HSE06 (partly with r²SCAN force constants) + T-matrix and Boltzmann transport gives boron replacing silicon (BSi) in 3C-SiC (space group No. 216) (defects of charge -1 at 1 × 10²⁰ cm⁻³, no scattering by free electrons or holes) (remark: the same calculation in r2SCAN missed its lab check on dopants that give free carriers) a κ$_{lat}$ at 300 K with the defects modeled as pure mass disorder of 449 W/(m K). HSE06 (partly with r²SCAN force constants) + T-matrix and Boltzmann transport predicts that a substitutional zinc impurity (ZnSi) in Si (neutral charge state, spin moment 2 μ$_{B}$, defect density 1×10²⁰ cm⁻³) (remark: the same calculation in r2SCAN missed its lab check; leaves out scattering by the defect's spin or reorientation; rough, as its electronic state depends on the k-points) has a κ$_{lat}$ at 300 K with the defects modeled as pure mass disorder of 118 W/(m K) and a κ$_{lat}$ at 300 K with the defect modeled as a pure force-constant perturbation of 80.8 W/(m K). HSE06 (partly with r²SCAN force constants) + T-matrix and Boltzmann transport gives In on Ga's site in β-Ga2O3 (space group C2/m) (octahedral Ga site, neutral, 1e20 defects/cm³, averaged over directions) (remark: the same calculation in r2SCAN missed its lab check) a κ$_{lat}$ at 300 K with the defects modeled as pure mass disorder of 15.7 W/(m K) and a κ$_{lat}$ at 300 K with the defect modeled as a pure force-constant perturbation of 15.7 W/(m K). PBEsol (partly with r²SCAN force constants) + T-matrix and Boltzmann transport gives germanium replacing gallium (GeGa) in ZnInGaO$_{4}$ (space group No. 160) (ordered approximant, net defect charge +1 e, 1×10²⁶ defects/m³, e-ph scattering omitted) (remark: the same calculation in r2SCAN missed its lab check on dopants that give free carriers; the defect's scattering is probably a little low; the real, disordered material conducts heat much less well) a lattice thermal conductivity perpendicular to the c axis at 300 K of 25.0 W/(m K) and a lattice contribution to the thermal conductivity in the c direction at 300 K of 18.3 W/(m K). HSE06 (partly with r²SCAN force constants) + T-matrix and Boltzmann transport predicts that iron at an interstitial site (Fe$_{i}$) in bixbyite In$_{2}$O$_{3}$ (space group No. 206) (defect density 1e20 cm-3, +3 charge state, 5 unpaired spins, electron-phonon scattering not included) (remark: the same calculation in r2SCAN missed its lab check on dopants that give free carriers; the defect's scattering is probably a little low; leaves out scattering by the defect's spin or reorientation) has a lattice thermal conductivity at 300 K with a boundary scattering length of 20 nm of 2.83 W/(m K), a lattice thermal conductivity at 300 K with a boundary scattering length of 100 nm of 3.79 W/(m K) and a lattice thermal conductivity at 300 K with a boundary scattering length of 1000 nm of 5.30 W/(m K). PBEsol (partly with r²SCAN force constants) + T-matrix and Boltzmann transport predicts that iron replacing aluminum (FeAl) in AlN (defect conc. 1E20/cm3, q = +1, 4 unpaired e⁻, directional avg., excl. free-carrier scattering) (remark: the same calculation in r2SCAN missed its lab check on dopants that give free carriers; the defect's scattering is probably a little low; leaves out scattering by the defect's spin or reorientation; the force constants are rough; sensitive to a small gap between the defect's levels) has a κ$_{lat}$ at 300 K with the defect modeled as a pure force-constant perturbation of 148 W/(m K). r²SCAN + T-matrix and Boltzmann transport predicts that Sn on C's site in C (space group Fd-3m) (neutral) (remark: this method missed its lab check; rough, as it's largely extrapolated to long waves) has a κ$_{lat}$(300 K) at a defect concentration of 1×10²¹ cm⁻³ of 111 W/(m K). HSE06 (partly with r²SCAN force constants) + T-matrix and Boltzmann transport predicts that interstitial Cr in zinc-blende BP (space group F-43m) (neutral, 1e20 defects/cm³) (remark: the same calculation in r2SCAN missed its lab check; from a small supercell, whose images affect the defect strongly) has a lattice thermal conductivity at 300 K with defect scattering from force-constant changes only (defect mass neglected) of 254 W/(m K).